DFT results

[r²SCAN+rVV10] α-cristobalite SiO2(101) with 4.9 single silanols per nm², band of the O-H stretch of weakly hydrogen-bonded OH bonded to Si (the lower in wavenumber of 2 such; one mode per cell) at the reacting site after the step O-SiMe3* + MoO2Cl2 → O-MoO2Cl* + SiMe3Cl (earlier: SiMe3(NMe2) binds at O-H and loses NMe2 as HNMe2), 1.6 nm² cell (remark: the product may have lower forms): mean length of the stretching bonds = 0.966 Å, Cartesian force constant between the bond's two atoms (along the bond) = 47.9 eV/Å², hydrogen-bond length from H to O = 2.54 Å